First-principles data

Within DFT (r2SCAN), an O atom (bonded to 3 In and 1 Zn; 3.05 Å from the defect) at an O vacancy with one H 3.8 Å away (charge -1; as H on metal; the missing O was bonded to 3 In and 1 Zn; the metals nearest to the vacant site are Zn at 1.8 Å, In at 1.8 Å, In at 2.2 Å, Zn at 2.9 Å and In at 3.2 Å) in amorphous In-Zn oxide (In:Zn = 2:1) (remark: such values missed their lab check; a learned potential made the glass; it may ionize in a larger cell; metals trap two of the electrons, and in HSE06 such forms are almost never as stable as charge +1; the sign means little, as η is near 1) is found to have an electric quadrupole coupling constant C_Q of the O-17 nucleus of 2.00 MHz and an asymmetry ηQ of the quadrupole coupling tensor of 0.92.
Within DFT (r2SCAN), an O atom (bonded to 3 In; to 3 In and 1 Ga without the defect; 2.55 Å from the defect) at interstitial H (charge +1; as a hydroxyl; nearest metals Ga at 2.4 Å, In at 2.6 Å, In at 2.8 Å, In at 2.9 Å and Zn at 3.2 Å) in a-In–Ga–Zn–O with cation ratio In:Ga:Zn = 10:1:1 (remark: such values missed their lab check; a learned potential made the glass; includes a lasting rearrangement of the glass) is found to have an electric quadrupole coupling constant C_Q of the O-17 nucleus of 4.76 MHz and an asymmetry ηQ of the quadrupole coupling tensor of 0.45.
Within LAK on r²SCAN geometries, an O atom (bonded to 1 In, 1 Ga and 2 Zn; 3.90 Å from the defect) at interstitial H (charge -1; as a hydroxyl; nearest metals Zn at 2.6 Å, Ga at 2.7 Å, In at 2.7 Å, In at 2.7 Å and Zn at 3.1 Å) in amorphous In-Ga-Zn oxide (In:Ga:Zn = 2:1:1) (remark: such values missed their lab check; a learned potential made the glass; it may ionize in a larger cell; metals trap two of the electrons, and in HSE06 such forms are almost never as stable as charge +1; the sign means little, as η is near 1) is found to have an electric quadrupole coupling constant C_Q of the O-17 nucleus of 3.33 MHz.
Within DFT (r2SCAN), an O atom (bonded to 1 Ga and 3 Zn at 1.84 to 2.14 Å) in amorphous In-Ga-Zn oxide (In:Ga:Zn = 1:3:6) (defect-free, quenched sample 7) (remark: such values missed their lab check; a learned potential made the glass) is found to have an electric quadrupole coupling constant C_Q of the O-17 nucleus of -2.26 MHz and an asymmetry ηQ of the quadrupole coupling tensor of 0.68.
An O atom (bonded to 3 Ga and 1 Zn at 1.88 to 2.28 Å) in amorphous Ga-Zn-O with Ga:Zn = 5:1 (defect-free, quenched sample 5) was studied in HSE06 on r²SCAN geometries (remark: such values missed their lab check; a learned potential made the glass; the sign means little, as η is near 1), where its electric quadrupole coupling constant C_Q of the O-17 nucleus equals 3.28 MHz.
An O atom (bonded to 1 In and 3 Ga at 1.91 to 2.16 Å) in amorphous In-Ga-O with In:Ga = 1:2 (defect-free, quenched sample 7) was studied in DFT (r2SCAN) (remark: such values missed their lab check; a learned potential made the glass), where its electric quadrupole coupling constant C_Q of the O-17 nucleus equals -3.37 MHz and its asymmetry ηQ of the quadrupole coupling tensor equals 0.15.
Within LAK on r²SCAN geometries, an O atom (bonded to 1 In and 2 Ga; 2.91 Å from the defect) at an O vacancy (charge 0; the missing O was bonded to 2 In and 2 Ga; nearest metals Ga at 1.6 Å, In at 2.1 Å, Ga at 2.2 Å, In at 2.4 Å and Ga at 3.4 Å) in amorphous In-Ga-O with In:Ga = 2:1 (remark: such values missed their lab check; a learned potential made the glass; the structure isn't a minimum in HSE06) is found to have an electric quadrupole coupling constant C_Q of the O-17 nucleus of 5.94 MHz.
Within DFT (r2SCAN), an O atom (bonded to 4 Zn at 1.83 to 2.02 Å) in amorphous Ga-Zn oxide (Ga:Zn = 1:5) (defect-free, quenched sample 7) (remark: such values missed their lab check; a learned potential made the glass; the sign means little, as η is near 1) is found to have an electric quadrupole coupling constant C_Q of the O-17 nucleus of 1.63 MHz and an asymmetry ηQ of the quadrupole coupling tensor of 0.95.
An O atom (bonded to 4 In; to 3 In without the defect; 3.20 Å from the defect) at an O vacancy (charge +2; the missing O was bonded to 3 In and 1 Zn; nearest metals Zn at 1.8 Å, In at 2.5 Å, In at 2.7 Å, In at 2.7 Å and Zn at 3.0 Å) in amorphous In-Zn-O with In:Zn = 1:1 was studied in LAK on r²SCAN geometries (remark: such values missed their lab check; a learned potential made the glass; includes a lasting rearrangement of the glass), where its electric quadrupole coupling constant C_Q of the O-17 nucleus equals 1.65 MHz.
An O atom (bonded to 2 Ga and 1 Zn; 3.23 Å from the defect) at interstitial H (charge +1; as a hydroxyl; nearest metals Zn at 2.5 Å, Ga at 2.5 Å, Ga at 2.6 Å, Zn at 2.6 Å and Ga at 2.7 Å) in a-In–Ga–Zn–O with cation ratio In:Ga:Zn = 1:4:1 was studied in LAK on r²SCAN geometries (remark: such values missed their lab check; a learned potential made the glass), where its electric quadrupole coupling constant C_Q of the O-17 nucleus equals -3.36 MHz.
Within LAK on r²SCAN geometries, an O atom (bonded to 1 In and 2 Zn; to 2 In and 1 Zn without the defect; 3.25 Å from the defect) at an O vacancy with one H 3.2 Å away (charge -1; as H on metal; the missing O was bonded to 1 In, 1 Ga and 2 Zn; the metals nearest to the vacant site are Ga at 1.5 Å, In at 1.9 Å, Zn at 2.2 Å, In at 3.0 Å and In at 3.6 Å) in a-In–Ga–Zn–O with cation ratio In:Ga:Zn = 2:1:2 (remark: such values missed their lab check; a learned potential made the glass; metals trap two of the electrons, and in HSE06 such forms are almost never as stable as charge +1) is found to have an electric quadrupole coupling constant C_Q of the O-17 nucleus of -2.10 MHz.
An O atom (bonded to 2 In, 1 Ga and 1 Zn; 2.86 Å from the defect) at an O vacancy (charge +2; the missing O was bonded to 2 In, 1 Ga and 1 Zn; nearest metals In at 2.4 Å, In at 2.5 Å, Ga at 2.6 Å, Zn at 2.9 Å and Zn at 3.0 Å) in a-In–Ga–Zn–O with cation ratio In:Ga:Zn = 3:2:1 was studied in DFT (r2SCAN) (remark: such values missed their lab check; a learned potential made the glass), where its electric quadrupole coupling constant C_Q of the O-17 nucleus equals -2.23 MHz and its asymmetry ηQ of the quadrupole coupling tensor equals 0.55.